Q: What does PBE give for Fe2Co (I4/mcm)?
A: The atomic volume is 12.2 A^3/atom.